crystal, symmetry, system, theory, result
NiZnInSn, "P3m1, No. 156", -, SevenNet-0 (machine-learned potential), softest optical mode frequency at q = 0 (negative if unstable) 95.90 1/cm
NaIO₂F₂, "Cmcm, No. 63", -1.2% biaxial strain in the (010) plane, DFT-PBEsol, softest optical mode frequency at q = 0 (negative if unstable) 37.69 1/cm; mean electronic dielectric constant ε∞ 2.851; n∞ (orientational average) 1.688